Task: estimate the HSE06 result for Ba2GeSi3 (Pnma).
Answer: computed band gap 1.2 eV

Task: estimate the r2SCAN result for Ta<sub>3</sub>Mn<sub>3</sub>N (I4<sub>1</sub>md, no. 109).
Answer: density 12.50 g/cm³, energy above competing phases -24 meV/atom, cohesive energy 5.98 eV/atom and states at Fermi level 0.41 per eV per atom

Q: What does r2SCAN give for Ca<sub>2</sub>Au<sub>9</sub>Zn<sub>2</sub>Sn (C222, no. 21)?
A: The formation energy is -0.4 eV per atom.

Task: estimate the G0W0 with spin-orbit coupling result for Sr<sub>9</sub>Sn<sub>3</sub>O<sub>2</sub> (P-3m1, no. 164).
Answer: computed band gap 0.4 eV

Q: What does r²SCAN+U+rVV10 give for CuMoO<sub>4</sub> (C2/m, no. 12)?
A: The magnetic moment is 0.0 μB per atom.

Q: What does r2SCAN give for Pd<sub>6</sub>Sn<sub>5</sub> (C2/c, no. 15)?
A: The formation energy is -0.5 eV per atom.

Q: What does HSE06 give for TlGeVO5 (P31)?
A: The computed least direct gap is 3.91 eV.

Q: What does HSE06 give for MgCdZn<sub>2</sub>Be<sub>4</sub>Te<sub>8</sub> (P1, no. 1)?
A: The hole mass in HSE06, in the lightest direction is 0.36 mₑ, the hole mass in HSE06, in the heaviest direction is 0.98 mₑ and the assured density-of-states mass of the holes in HSE06 is 0.47 mₑ.

Q: What does r2SCAN give for CoIr<sub>2</sub>Pd (R3m, no. 160)?
A: The density is 16.68 g/cm³, the energy above competing phases is 91 meV/atom, the cohesive energy is 5.69 eV/atom and the states at Fermi level is 1.06 per eV per atom.

Task: estimate the r2SCAN result for KBaScWO<sub>6</sub> (P4/nmm, no. 129).
Answer: bulk modulus 156 GPa

Task: estimate the r²SCAN+rVV10 result for AgHgSI (P212121).
Answer: magnetic moment 0.0 μB per atom

Q: What does HSE06+D3 give for AgCd2InSe4 (I-42m)?
A: The computed band gap is 1.2 eV.

Q: What does r²SCAN+rVV10 give for a (11-20)-oriented surface of LiZnSnSbO<sub>6</sub> (R3, no. 146) (remark: a learned potential puts a cut that couldn't be used 0.78 J/m² lower)?
A: The semilocal electron affinity is 5.23 eV and the semilocal ionisation energy is 7.99 eV.

Q: What does r²SCAN+rVV10 give for a (2-10)-oriented surface of HfGe<sub>7</sub>Si<sub>4</sub>Se<sub>24</sub> (P1, no. 1) (remark: may be polar)?
A: The surface energy is 0.6 J/m².

Task: estimate the r²SCAN+rVV10 result for Na<sub>3</sub>Li<sub>3</sub>Sb<sub>2</sub> (P-4m2, no. 115).
Answer: volume 21 Å³ per atom

Task: estimate the r2SCAN result for Ni2Pt3 (I4/mmm).
Answer: magnetic moment 0.6 μB per atom